crystal	system	method	remark	quadrupole coupling C_Q of ¹⁷O [MHz]
amorphous mixed oxide of indium, gallium and zinc in the atomic proportions 2:3:1	O atom (bonded to 1 In, 1 Ga and 1 Zn; 3.29 Å from the defect) at interstitial H (charge -1; as H on metal; nearest metals Ga at 1.6 Å, Zn at 1.7 Å, Ga at 2.5 Å, Ga at 3.0 Å and In at 3.0 Å)	LAK on r²SCAN geometries	such values missed their lab check; a learned potential made the glass; usually not the lowest form at this charge; includes a lasting rearrangement of the glass	4.99